r2SCAN gives Mo3V2NbSi2 (C2) an average DOS within approximately ±0.4 eV of the Fermi level of 0.460 states/eV per atom and a mixing enthalpy with respect to R32 V3Mo3Si2 and R32 Nb3Mo3Si2 of 26.32 meV atom⁻¹.
HSE06 predicts that the (001) surface of V8Mo3 (C2/m) (11.3 Å film) has an electron work function of 4.01 eV.
HSE06 predicts that a (10-11)-oriented RbBS2 surface (R-3c) (thickness t = 11.2 Å) has a theoretical direct gap E_g,dir of 3.522 eV.
r2SCAN+SOC predicts that a (001)-oriented Al2Pd8Hf surface (Immm) (thickness t = 12.2 Å) (remark: doubtful: it includes the strain energy of another functional's geometry) has an E_surf of 1.60 J/m^2.
SevenNet-0+D3(BJ) (machine-learned potential) predicts that a neutral Zr vacancy defect (site 1 of 3) in Zr3HfS7Se (P3m1) (pure-element reservoirs, 36-atom supercell) has an energy of formation of 6.39 eV.
HSE06 predicts that Ge incorporated on the C sublattice (site 3 of 3) in Ta6C3N (R3) (1 of 12 replaced) has an average DOS within approximately ±0.4 eV of the Fermi level of 0.311 states/eV per atom.
r2SCAN predicts that Sn2Ge3C (Imm2) has an average DOS within approximately ±0.2 eV of the Fermi level of 0.111 states/eV per atom.
HSE06 gives I incorporated on the Cl sublattice (6-fold site) in ScCs2Cl5 (P4/mmm) (1 of 20 replaced) a theoretical width of the largest electronic gap close to E_F of 4.793 eV and a theoretical HOMO-LUMO energy gap ΔE_HL of 4.793 eV.
r2SCAN+SOC predicts that Mg2HgSe3 (Cc) has a directional harmonic mean hole mass ⟨1/m_h*⟩⁻¹ of 0.454 m_e.
SevenNet-l3i5 (machine-learned potential) gives Ti2La4N4TeS3 (Amm2) a heat of formation of -1.77 eV per atom.
LDA predicts that the (0001) surface of Mg4PdAu2 (R-3m) (21.9 Å film) has an average DOS within approximately ±0.2 eV of the Fermi level of 0.353 states/eV per atom.
r2SCAN predicts that IrRu4Sc6 (Imm2) has a bulk elastic modulus of 128 GPa.